* Sc₃CuZn₃Si₂ (P31m), In-on-Si substitution (In(Si)), 1 of 6 replaced: PET-MAD-S 1.6 (machine-learned potential) substitution energy 1.10 eV
* ordered Ge₃.₅Si₃.₅C (P1), O-on-C substitution (O(C)) (next to 4 Si), 1 of 4 replaced: LDA (remark: doubtful: it includes the strain energy of another functional's geometry) substitution energy -3.81 eV
* Ga₄AlP₂As₃ (Imm2), Bi-on-As substitution (Bi(As)) (site 2 of 3), 1 of 15 replaced: r²SCAN+SOC (remark: doubtful: it includes the strain energy of another functional's geometry) substitution energy 1.74 eV
* NbMn₄In (F4̄3m), Hg-on-In substitution (Hg(In)), 1 of 4 replaced: PET-OMat-S (machine-learned potential) substitution energy 0.84 eV
* La₂Ag₃GaAl₄ (P4̄m2), Cd-on-Ga substitution (Cd(Ga)), 1 of 4 replaced: HSE substitution energy 0.59 eV
* Hf₃ZnGa₃ (C2/m), Ge-on-Ga substitution (Ge(Ga)) (next to 1 Ga, 5 Hf and 3 Zn), 1 of 18 replaced: SevenNet-0 (machine-learned potential) substitution energy 0.04 eV
* WMoS2Se2 (Pmm2), I substituting for S (next to 1 Mo and 2 W), 1 in 8: MS-PBEl (remark: doubtful: it includes the strain energy of another functional's geometry) substitution energy 2.34 eV
* InMoO4F (C2/m), P substituting for O (site 3 of 3), 1 in 16: LDA (remark: doubtful: it includes the strain energy of another functional's geometry) substitution energy 5.38 eV
* VCr₂Mn₃ (P4/mmm), Co-on-Cr substitution (Co(Cr)), 1 of 8 replaced: GGA-PBEsol substitution energy 0.23 eV
* Fe₆Si (R3̄m), Cr-on-Fe substitution (Cr(Fe)) (next to 8 Fe), 1 of 24 replaced: r²SCAN+rVV10 (remark: doubtful: it includes the strain energy of another functional's geometry) substitution energy 0.72 eV
* Ti₅Si₃ (P6₃/mcm), C-on-Si substitution (C(Si)), 1 of 12 replaced: PET-MAD-S 1.6 (machine-learned potential) substitution energy 1.76 eV
* HfFePd₆ (P6₃/mmc), Pt-on-Pd substitution (Pt(Pd)) (site 2 of 2), 1 of 24 replaced: GGA-PBEsol substitution energy -0.24 eV